Simulation summary

Crystal; Space group; System; Functional; Remark; Lattice thermal conductivity in its best direction at 100 K by the Boltzmann equation in r2SCAN+U [W/(m K)]; Mean lattice thermal conductivity with one isotope of each element at 100 K by the Boltzmann equation in r2SCAN+U [W/(m K)]; Lattice thermal conductivity along a at 100 K by the Boltzmann equation in r2SCAN+U [W/(m K)]; Lattice thermal conductivity along b at 100 K by the Boltzmann equation in r2SCAN+U [W/(m K)]; Lattice thermal conductivity along c at 100 K by the Boltzmann equation in r2SCAN+U [W/(m K)]
yttrium manganese oxide YMn2O5; Pbam, orthorhombic; temperature: 100; r2SCAN+U; without scattering by spins; 73.69; 59.41; 42.37; 61.54; 73.69